First-principles data

triclinic Fe7Co4Ga [P-1] by r2SCAN+DMFT at 600 K with a fixed double counting => relative change in ρ at one-tenth of the assumed scattering rate 6 %, DMFT power factor in the paramagnetic state at 600 K 0.1 μW/(cm K²), paramagnetic DMFT electronic thermal conductivity at 600 K 15.4 W m-1 K-1